{"compound": "α-cristobalite SiO2(101) slab with 4.9 single Si–OH groups per square nanometer of surface", "system": "reaction O-SiCl3* + H2O + pyridine → O-SiCl2(OH)* + pyridine·HCl (co-reactant's ligand exchange; following O-H* + SiCl4 → O-SiCl3* + HCl; the grafted Si is bonded to one O of the surface), 1.63 nm² cell", "method": "r2SCAN+rVV10", "remark": "the saddle covers only a later part of the step", "zero-point vibrational energy (ZPVE) correction to the barrier from the adsorbed state [eV]": 0.01, "ZPE correction to the TS energy (relative to separated reactants) [eV]": 0.17}
{"compound": "a-GaZnO (Ga:Zn = 2:1)", "system": "O atom (neighbours Ga at 1.89 Å (which has 3 O), Ga at 1.89 Å (4 O), Zn at 1.95 Å (4 O); 3.06 Å from the defect) at an O vacancy (charge 0; the missing O was bonded to 3 Ga; nearest metals Ga at 1.3 Å, Ga at 1.8 Å, Ga at 2.9 Å, Zn at 3.4 Å and Ga at 3.5 Å)", "method": "r2SCAN with half a core hole", "remark": "such values missed their lab check; a learned potential made the glass; includes a lasting rearrangement of the glass", "chemical shift of the O K absorption edge onset vs. the same atom with the defect absent [eV]": -0.56, "ΔE_centroid (O K-edge XAS, relative to the same atom without the defect) [eV]": 0.03}
{"compound": "ferroelectric orthorhombic hafnium oxide", "system": "C substituting for O adjacent to C substituting for O, charge -1, spin 1/2, on the O site with 4 Hf at a mean 2.18 Å and the O site with 4 Hf at a mean 2.18 Å, about C1 symmetry, nucleus: C with 1 C at 1.48 Å and 4 Hf at 2.18 to 2.52 Å, part of the defect and with the most spin", "method": "DD-PBE0 on HSE06 geometries", "remark": "the electron may be partly the host's own", "isotropic ¹³C hyperfine coupling constant [MHz]": 25.1, "¹³C anisotropic hyperfine parameter b (A∥ = a + 2b) [MHz]": 36.8, "Voronoi spin population of the atom [electrons]": 0.402}
{"compound": "hydroxylated α-Al2O3(0001), with 15.3 bridging OH per nm²", "system": "band of the skeletal bend at C bonded to three C and Ru (the lower in wavenumber of 2 such; one mode per cell) at the reacting site after the step O-H* + Ru(EtCp)2 → O-Ru(EtCp)* + EtCpH, 1.4 nm² cell", "method": "rev-vdW-DF2", "remark": "not checked against measurements; the product may have lower forms", "IIR per cell (E ⊥ surface) [km/mol]": 6.3}
{"compound": "reaction RhCp(CO)2* → Rh(cyclo[CCHCHCHCH])(CO)2* + H* on Rh(211) precovered with 7.3 CO per nm²", "system": "1.78 nm² cell", "method": "rev-vdW-DF2", "remark": "this method missed its lab check on clean surfaces' barriers; the barrier may be too high, as the path starts above the reactants' lowest state", "ETS − EIS, with the adsorbed reactant as initial state [eV]": 1.06, "transition-state energy referenced to the vapour-phase reactant [eV]": -2.42}
{"compound": "Ru", "space_group": "P63/mmc", "system": "randomly placed Ti atoms on Ru sites, 6.2 per 100 lattice sites", "method": "PBEsol", "rms displacement u_rms of atoms from their lattice sites [Å]": 0.03, "max. principal strain vs. ideal crystal of equal volume, any cell, ±2 % points [%]": 0.2}
{"compound": "gallium antimonide", "space_group": "No. 216", "system": "under a constant hydrostatic tension of 2 GPa, in shear on (111) along [11-2], other stresses relaxed, stress and strain counted from the hydrostatic state", "method": "r2SCAN", "bond distance r_Ga–Sb (bond with the largest elongation, shear strain 17.5%) [Å]": 2.727, "bond distance r_Ga–Sb (bond with the largest elongation, shear strain 21%) [Å]": 2.739, "bond distance r_Ga–Sb (bond with the largest elongation, shear strain 24.5%) [Å]": 2.751, "bond distance r_Ga–Sb (bond with the largest elongation, shear strain 28%) [Å]": 2.763, "bond distance r_Ga–Sb (bond with the largest elongation, shear strain 31.5%) [Å]": 2.774, "bond distance r_Ga–Sb (bond with the largest elongation, shear strain 35%) [Å]": 2.786}
{"compound": "GaN(10-10), with one OH on each top Ga and one H on each top N, after replacing 6.1 OH per nm² by F", "system": "removal of one surface atom as GaF3(g), 0.99 nm² cell", "method": "RPBE//r2SCAN+rVV10", "remark": "not checked against measurements; an upper bound", "ΔE_removal at the most favorable site found, with any ligands drawn from the surface [eV]": 5.40}
{"compound": "a-InGaO (In:Ga = 2:1)", "system": "Ga atom (neighbours O at 1.84, 1.88 and 1.92 Å; H at 1.53 Å; nearest metal In at 3.15 Å; 1.53 Å from the defect) at an O vacancy holding two H (charge 0; as two H on metals; the missing O was bonded to 1 In and 2 Ga; nearest metals Ga at 2.0 Å, Ga at 2.1 Å, In at 2.4 Å, In at 2.9 Å and Ga at 3.6 Å)", "method": "r2SCAN ΔSCF", "remark": "not checked against measurements; a learned potential made the glass", "Ga 2p core-level binding energy shift relative to the Ga average in the defect-free film [eV]": -0.06}
{"compound": "loss of H⁺ from [Sc(C2O4)(H2O)5]⁺ to give [Sc(C2O4)(OH)(H2O)4] in water", "system": "ligand, in any protonation state: oxalate", "method": "ωB97M-V/SMD//B3LYP-D4 with 12 explicit outer waters plus a DLPNO-CCSD(T) correction found without them", "remark": "the same calculation in ωB97M-V/SMD missed its lab check; the method's mean absolute error on like measurements is 1.9 log units", "pKa value at 25 °C": 8.0}
{"compound": "hafnium silicate", "space_group": "No. 141", "system": "Se substituting for O", "method": "DD-RSH-CAM", "shortest Se–O separation, defect charge +6 [Å]": 1.63, "distance of the Se atom from the lattice site, charge +6 [Å]": 1.27, "shortest Se–O separation, defect charge +4 [Å]": 1.71, "distance of the Se atom from the lattice site, charge +4 [Å]": 1.15, "shortest Se–O separation, defect charge +2 [Å]": 1.82, "distance of the Se atom from the lattice site, charge +2 [Å]": 0.80}
{"compound": "silicon carbide", "space_group": "No. 216", "system": "Ni_Si at the Si core of the Lomer edge dislocation, Burgers vector 1/2⟨110⟩, line along ⟨110⟩, glide plane (001), core structure: 5/7 ring, one defect per 12.3 Å of line", "method": "HSE06 on r2SCAN geometries", "remark": "not checked against measurements; the crystal between the cell's cores is strongly sheared", "lowest-formation-energy charge state in the dislocation core, EF at midgap [e]": 0.00, "ground-state charge of the defect in bulk material away from the dislocation, EF at the middle of the band gap [e]": -1, "charge transition level ε(+1/0) at the dislocation core, relative to the bulk VBM [eV]": 0.91, "charge transition level ε(0/-1) at the dislocation core, relative to the bulk VBM [eV]": 1.25, "charge transition level ε(-1/-2) at the dislocation core, relative to the bulk VBM [eV]": 1.81, "charge transition level ε(+2/+1) in the bulk, relative to the VBM [eV]": 0.06}
{"compound": "amorphous In-Ga-Zn oxide (In:Ga:Zn = 1:3:6)", "system": "In atom (bonded to 5 O; 2.96 Å from the defect) at interstitial H (charge +1; as a hydroxyl; nearest metals Zn at 2.3 Å, Zn at 2.4 Å, Zn at 2.8 Å, Zn at 2.9 Å and In at 2.9 Å)", "method": "HSE06 on r2SCAN geometries", "remark": "such values missed their lab check, which had only other elements; a learned potential made the glass", "¹¹⁵In quadrupolar coupling constant C_Q [MHz]": 89}
{"compound": "Ba-doped polar orthorhombic ZrO2 (Pca2₁) with Ba on 6.25% of cation sites and charge-compensating vacancies on 3.12% of O sites", "system": "clamped to the polar phase's (111) plane at 0% biaxial strain, in its own lowest orientation, one quasi-random Zr30Ba2O62 cell", "method": "HSE06 on r2SCAN+rVV10 geometries", "remark": "not checked against measurements", "energy difference from the polar Pca2_1 film, E − E_film(Pca2_1) [meV per formula unit]": 0.0}
{"compound": "Si(CH3)3(N(CH3)2)(g) + HBr(g) → SiBr(CH3)3(g) + HN(CH3)2(g)", "method": "transition-state theory with Eckart tunneling on PBE0-D3(BJ)//ωB97X-D3(BJ)", "remark": "the same calculation in ωB97M-V missed its lab check on rates; overstated, as the saddle lies below the reactants", "log10 k at 100 °C (high-pressure limit, k in cm³ molecule⁻¹ s⁻¹)": -15.0, "log10 k at 200 °C (high-pressure limit, k in cm³ molecule⁻¹ s⁻¹)": -14.9, "log10 k at 300 °C (high-pressure limit, k in cm³ molecule⁻¹ s⁻¹)": -14.8, "log10 k at 400 °C (high-pressure limit, k in cm³ molecule⁻¹ s⁻¹)": -14.7}
{"compound": "2H-aluminum nitride", "system": "C substituting for N, charge +5, C relaxed off the site, like an interstitial beside a vacancy, no free-carrier scattering, 1e20 defects/cm³, averaged over directions", "method": "PBEsol (partly with r2SCAN force constants) + T-matrix and Boltzmann transport", "remark": "the same calculation in r2SCAN missed its lab check on dopants that give free carriers; the defect's scattering is probably a little low", "κL (300 K, defect IFC perturbation only) [W/mK]": 84.2}
{"compound": "β-Ga2O3", "space_group": "C2/m", "system": "Mg on Ga's site next to S on O's site, charge 0, spin 1/2, on the O site with 3 Ga at a mean 1.91 Å and the Ga site with 6 O at a mean 2.00 Å, about C1 symmetry, nucleus: Ga with 3 O at 1.81 to 1.83 Å and 1 S at 2.21 Å, 2.21 Å from the atom with the most spin", "method": "DD-PBE0 on HSE06 geometries", "remark": "this charge is never the stable one; the isotropic part lacks core polarization", "⁶⁹Ga isotropic hyperfine coupling [MHz]": -48.7, "dipolar hyperfine coupling T(⁶⁹Ga) (A∥ = A_iso + 2T) [MHz]": -1.77}
{"compound": "aqueous-phase Si–O bond cleavage by H2O in a Si(CH3)2F-OSiH3 cluster model of low-k organosilicate glass", "system": "3 further explicit waters, in pure water, an alternative to the lowest path found, associative path", "method": "r2SCAN-D4/SMD//B3LYP-D4", "remark": "this method missed its lab check", "ΔG‡ at 25 °C (maximum rise in G from the reactants or any prior minimum) [kJ mol⁻¹]": 94.6}
{"compound": "free monolayer of h-BN", "system": "one impact of a neutral 25 eV H atom, incident along the normal, on a line that passes 0.71 Å from B at the top and 0.73 Å from N at the top, slab at 0 K", "method": "r2SCAN molecular dynamics", "remark": "not checked against measurements; one trajectory, not a mean", "residual broken-bond count in the slab": 0.00}
{"compound": "a 6-atom Fe cluster on bare β-Si3N4(0001)", "system": "unreacted with the surface", "method": "r2SCAN+rVV10", "remark": "this method missed its lab check; its magnetic state differs between methods; the surface is metastable, as it has a lower form; the flat form isn't level", "energy of the non-flat (heaped or upright) geometry referenced to the flat-lying geometry [eV]": 1.03}
{"compound": "bare (111)-oriented platinum surface", "system": "ordered monolayer of the carboxylic acid C12H25NO2 (R-COOH → RCOO* + ½ H2, R = 11-aminoundecyl), 5 molecules per nm², 1 per cell", "method": "BEEF-vdW on rev-vdW-DF2 geometries", "remark": "not checked against measurements", "per-molecule reaction energy ΔEr (from the uncoated surface and gaseous reactant, ΔEr < 0 favorable) [eV]": -0.58, "work function of the surface without the monolayer [eV]": 5.92}
{"compound": "InGaZnO4 (amorphous)", "system": "one N2 molecule, at one cell's bottleneck, centred 1.25 Å from the nearest atom of the undisturbed glass, closest contact N to O 2.21 Å", "method": "transition-state theory on r2SCAN+rVV10", "remark": "not checked against measurements; a learned potential made the glass; bonds of the glass change; what the saddle joins is unconfirmed; the barrier is only a lower bound for its path; a lower path may be missing; uncertain by an order of magnitude or more; a real film may be far more permeable", "decadic logarithm of the gas permeability coefficient in mol·m⁻¹·s⁻¹·Pa⁻¹ for that cell at infinite dilution and 25 °C": -82.0, "decadic logarithm of the gas permeability coefficient in mol·m⁻¹·s⁻¹·Pa⁻¹ for that cell at infinite dilution and 200 °C": -57.1, "decadic logarithm of the gas permeability coefficient in mol·m⁻¹·s⁻¹·Pa⁻¹ for that cell at infinite dilution and 400 °C": -44.5}
{"compound": "anatase TiO2", "space_group": "I41/amd", "system": "F on O's site next to Y on Ti's site, in its lowest form at each charge", "method": "r2SCAN", "remark": "not checked against measurements", "Ω_rel at q = 0 [Å³]": 15.8, "biaxial strain coefficient of the formation energy, (001) plane, tensile strain positive, charge state q = 0 [meV/%]": -198, "minimum ∂E_form/∂ε over orientations, uniaxial tension along [100] with lateral relaxation, charge state 0 [meV/%]": -119, "strain derivative of the defect formation energy for uniaxial stress along [100] (tensile strain positive), charge state 0, maximum over defect orientations [meV/%]": -42}